Calculations on TiNiAl2 (Pmc21, No. 26) with PET-MAD-S 1.6 (machine-learned potential) yield a V/N of 14.2 Å^3/atom.

Calculations on SnSe2O6 (Pa-3, No. 205) with HSE06@PBE yield a calculated VBM–CBM gap of 4.70 eV.

With PBEsol, we obtain for Ag3Sb (Pmm2, No. 25) ((100) in-plane biaxial strain of +2%) (remark: doubtful) an average band velocity magnitude at E_F of 8.297 10⁵ m/s.

Calculations on ordered AlAs0.5Sb0.5 (R3m, No. 160) (uniaxial strain ∥ [11-20]: +1%) with PBE0 yield a calculated direct gap E_g,dir of 1.677 eV.

With PBEsol, we obtain for CoCuIr4O8 (F-43m, No. 216) a calculated density of 10.71 g/cm3, a mean nearest-neighbour distance of 2.026 angstrom, a unit-cell edge length a of 8.582 angstrom and an average of the 6 shortest interatomic distances from the Ir site of 2.055 angstrom.

Calculations on InLiO (C2/m, No. 12) with r²SCAN yield a calculated VBM–CBM gap of 0.00 eV.

Calculations on Pt5Te4 (P21/c, No. 14) with r²SCAN yield a V/N of 21.8 Å^3/atom.

With PBE+D3, we obtain for HgMg3S3Te (Cm) a V/N of 25.7 Å^3/atom.

Calculations on Co3Fe (P-3m1, No. 164) with PET-OMat-S (machine-learned potential) (remark: without LO-TO splitting) yield a maximum zone-center phonon frequency (no LO-TO splitting) of 272 cm^-1.

Calculations on PbAl2SiO6 (P-3m1, No. 164) with PBE+D3(BJ) yield an E_form of -2.11 eV per atom.

Calculations on tetragonal BaTiO3 (P4mm) (on the lattice of PbTiO3) with mBJ (remark: doubtful) yield a harmonic average of the effective mass of holes over crystal directions of 1.436 m_0.

With PBE+D3(BJ), we obtain for Al7Te10 (R32, No. 155) a harmonic average of the effective mass of holes over crystal directions of 2.581 m_0.